Calculations on AgGa2Al9 in P4/mmm with r²SCAN yield an unscreened plasma frequency of 9.34 eV, a square root of the mean-square Fermi velocity of 11.9 ×10⁵ m/s, an interconnect figure of merit ρλ of 7.16 ×10⁻¹⁶ Ω m², a smallest intraband plasma frequency of 8.37 eV, a Drude plasma energy (maximum over directions) of 9.79 eV and a resistivity–mean free path product along the best axis of 6.53 ×10⁻¹⁶ Ω m².
With r2SCAN+U, we obtain for rhombohedral FePtO2 in R-3m, no. 166 an unscreened plasma frequency of 4.21 eV, a square root of the mean-square Fermi velocity of 8.87 ×10⁵ m/s, an interconnect figure of merit ρλ of 25.1 ×10⁻¹⁶ Ω m², a smallest intraband plasma frequency of 0.54 eV, a Drude plasma energy (maximum over directions) of 5.14 eV and a resistivity–mean free path product along the best axis of 16.9 ×10⁻¹⁶ Ω m².
Calculations on tetragonal Nb6VNi in I4/mmm, no. 139 with r²SCAN yield an unscreened plasma frequency of 3.89 eV, a square root of the mean-square Fermi velocity of 3.35 ×10⁵ m/s, an interconnect figure of merit ρλ of 12.1 ×10⁻¹⁶ Ω m², a smallest intraband plasma frequency of 2.97 eV, a Drude plasma energy (maximum over directions) of 4.28 eV and a resistivity–mean free path product along the best axis of 10.2 ×10⁻¹⁶ Ω m².
Calculations on orthorhombic YAl2Sn2 in Cmcm, no. 63 with r²SCAN yield an unscreened plasma frequency of 5.01 eV, a square root of the mean-square Fermi velocity of 6.87 ×10⁵ m/s, an interconnect figure of merit ρλ of 15.0 ×10⁻¹⁶ Ω m², a smallest intraband plasma frequency of 4.29 eV, a Drude plasma energy (maximum over directions) of 5.44 eV and a resistivity–mean free path product along the best axis of 13.2 ×10⁻¹⁶ Ω m².
With r²SCAN, we obtain for YFeRuSi2 in I-4m2 an unscreened plasma frequency of 2.70 eV, a square root of the mean-square Fermi velocity of 2.98 ×10⁵ m/s, an interconnect figure of merit ρλ of 22.5 ×10⁻¹⁶ Ω m², a smallest intraband plasma frequency of 2.54 eV, a Drude plasma energy (maximum over directions) of 2.99 eV and a resistivity–mean free path product along the best axis of 18.7 ×10⁻¹⁶ Ω m².
With r²SCAN, we obtain for tetragonal LaNiCuP2 in I-4m2, no. 119 an unscreened plasma frequency of 4.21 eV, a square root of the mean-square Fermi velocity of 4.78 ×10⁵ m/s, an interconnect figure of merit ρλ of 14.0 ×10⁻¹⁶ Ω m², a smallest intraband plasma frequency of 3.96 eV, a Drude plasma energy (maximum over directions) of 4.33 eV and a resistivity–mean free path product along the best axis of 13.3 ×10⁻¹⁶ Ω m².
With r²SCAN, we obtain for orthorhombic V6CrGe in Amm2, no. 38 an unscreened plasma frequency of 3.48 eV, a square root of the mean-square Fermi velocity of 2.41 ×10⁵ m/s, an interconnect figure of merit ρλ of 10.8 ×10⁻¹⁶ Ω m², a smallest intraband plasma frequency of 2.74 eV, a Drude plasma energy (maximum over directions) of 4.12 eV and a resistivity–mean free path product along the best axis of 7.98 ×10⁻¹⁶ Ω m².
With r²SCAN, we obtain for hexagonal Mg6NiAg2 in P-62m, no. 189 an unscreened plasma frequency of 5.78 eV, a square root of the mean-square Fermi velocity of 7.79 ×10⁵ m/s, an interconnect figure of merit ρλ of 12.2 ×10⁻¹⁶ Ω m², a smallest intraband plasma frequency of 5.05 eV, a Drude plasma energy (maximum over directions) of 6.11 eV and a resistivity–mean free path product along the best axis of 11.6 ×10⁻¹⁶ Ω m².